First-principles data

According to LDA, ZrNbW₂Ge₂ (P4mm, no. 99) has an enthalpy of formation of -0.3 eV/atom.
According to PET-OMAD-S+D3(BJ) (machine-learned potential), MgSnSSe (C2/m, no. 12) has an enthalpy of formation of -0.9 eV/atom.
At the WC level, Ru₂Ni (I4/mmm, no. 139) shows an enthalpy of formation of 0.1 eV/atom.
According to revTPSS, CaOCl (C2/m, no. 12) (remark: doubtful: it includes the strain energy of another functional's geometry) has an enthalpy of formation of -2.2 eV/atom.
According to r2SCAN+SOC, Mg3ZnGa2Al3 (P-62m) has an enthalpy of formation of -0.1 eV/atom.
At the PBEsol level, TiNb2Si2C5 (R3m) shows an enthalpy of formation of 0.1 eV/atom.
According to PET-OMAD-S (machine-learned potential), InAl₂GaAs₂Sb₂ (Pm, no. 6) has an enthalpy of formation of -0.2 eV/atom.
At the r2SCAN-L level, ZnZrIrNi (F-43m) shows an enthalpy of formation of -0.5 eV/atom.
At the PBEsol level, GeN3Cl (P21/m) shows an enthalpy of formation of 0.1 eV/atom.
According to PBEsol, Sc₄As₃Sb (Cmmm, no. 65) has an enthalpy of formation of -1.3 eV/atom.
At the PET-MAD-S 1.6 (machine-learned potential) level, In₃GaSb₂As₂ (P3m1, no. 156) shows an enthalpy of formation of -0.3 eV/atom.
At the PBEsol level, IrNiGeSi (Pmn2₁, no. 31) shows an enthalpy of formation of -0.5 eV/atom.
At the HSE06 level, LaSi2 (P6/mmm) (remark: doubtful: it includes the strain energy of another functional's geometry) shows an enthalpy of formation of -0.7 eV/atom. Measurements on LaSi2 (I41/amd) find a formation enthalpy of -44.4 kcal/mol (298 K).
At the HSE06 level, Ag₂Ni₂AsP (P4mm, no. 99) (remark: doubtful: it includes the strain energy of another functional's geometry) shows an enthalpy of formation of -0.1 eV/atom.
At the PBEsol level, Hf₃Cu₂Zn (P4/mmm, no. 123) shows an enthalpy of formation of -0.1 eV/atom.
At the HSE06 level, Au₄Se₄Br₃F (P1, no. 1) (remark: doubtful: it includes the strain energy of another functional's geometry) shows an enthalpy of formation of -0.3 eV/atom.
According to PBEsol, Lu₂Sc₂S₃O₄ (Amm2, no. 38) has an enthalpy of formation of -2.9 eV/atom.
According to PBEsol, Ti₃VSi₄ (Pmmm, no. 47) has an enthalpy of formation of -0.6 eV/atom.
According to PBEsol, Sr₄Au₄BiSb₃ (P4̄3m, no. 215) has an enthalpy of formation of -0.8 eV/atom.
According to LDA, MgCd₄Se₅ (I4̄, no. 82) (remark: doubtful: it includes the strain energy of another functional's geometry) has an enthalpy of formation of -0.7 eV/atom.
According to HSE06, IrCo₂Al₃ (Cmmm, no. 65) has an enthalpy of formation of -0.7 eV/atom.
According to rev-vdW-DF2, InGaAlBAs₄ (I4̄, no. 82) has an enthalpy of formation of -0.1 eV/atom.
At the r2SCAN level, Sn₄S₂SeTe (P4mm, no. 99) shows an enthalpy of formation of -0.3 eV/atom.
According to r2SCAN, TiCr₂CN₂ (P3m1, no. 156) has an enthalpy of formation of -0.6 eV/atom.
According to PBEsol, GaAs (P63/mmc) has an enthalpy of formation of 0.0 eV/atom. When GaAs (F-43m) is measured, the formation enthalpy is -71 kJ/mol (298 K).
According to PET-MAD-S 1.6 (machine-learned potential), Cs2LiAg3F6 (C2) has an enthalpy of formation of -2.0 eV/atom.
At the r2SCAN+D3(BJ)-ATM level, AlInNb₂O₈ (P2, no. 3) shows an enthalpy of formation of -2.8 eV/atom.
According to optB88-vdW, In2Al2N3As (Pmm2) has an enthalpy of formation of -0.6 eV/atom.
At the PBEsol level, InAl₂PBi₂ (P3m1, no. 156) shows an enthalpy of formation of 0.0 eV/atom.
According to PET-OMat-S (machine-learned potential), Cs2LiGaCl6 (P-3m1) has an enthalpy of formation of -1.8 eV/atom.
At the PBEsol level, Be₂Ge₂BiSb₃ (C2, no. 5) shows an enthalpy of formation of 0.1 eV/atom.
According to LDA, Ti₂GaN (R3m, no. 160) (remark: doubtful: it includes the strain energy of another functional's geometry) has an enthalpy of formation of -1.4 eV/atom.